DFT results

amorphous InGaZnO4 of low density (5.24 g/cm³), O atom (bonded to 2 In and 2 Zn at 2.05 to 2.23 Å), defect-free, quenched sample 7 by LAK on r²SCAN geometries (remark: such values missed their lab check; a learned potential made the glass) => quadrupole coupling C_Q of ¹⁷O 5.45 MHz